Computed values

GGA-PBEsol gives MgP4Si2Zn [Cm, #8] a mean electron mass of 0.37 electron masses.
HSE06+D3 predicts that Bi2I2STe [P3m1, #156] has a theoretical smallest direct gap of 1.743 eV.